First-principles data

1. α-SrGe(PO₄)₂, fluorine on the oxygen site: the study of a defect in HSE06 (with r2SCAN's lattice and size correction) E_A − E_VBM of the defect (HSE06) 4.52 eV, distance of the deepest charge transition level from the closer band edge, calculated with HSE06 2.03 eV, E_C − E_D of the dopant (HSE06) 2.03 eV
2. ordered ZnTe₀.₂₅Se₀.₇₅ (space group R3m), fluorine on the selenium site: the study of a defect in HSE06 (with r2SCAN+rVV10's lattice and size correction) E_A − E_VBM of the defect (HSE06) 1.18 eV, distance of the deepest charge transition level from the closer band edge, calculated with HSE06 0.38 eV, ionisation energy of the F donor (E_CBM − E_D) from HSE06 0.38 eV
3. Ga₂₇As₂₆N (space group P1), carbon on the gallium site: the study of a defect in HSE06 (with r2SCAN's lattice and size correction) E_A − E_VBM of the defect (HSE06) 1.01 eV, distance of the deepest charge transition level from the closer band edge, calculated with HSE06 0.05 eV
4. ordered Hg₀.₅Cd₀.₅Te₀.₅S₀.₅ (space group R3m), sodium on the mercury site: a hydrogen-like model (on r2SCAN+rVV10's band mass) (remark: a hydrogen-like estimate) E_A − E_VBM of the defect (HSE06) 0.05 eV, distance of the deepest charge transition level from the closer band edge, calculated with HSE06 0.05 eV